HISS predicts that Ti3CO8 in P1 has a mean atomic volume of 19.1 A^3/atom.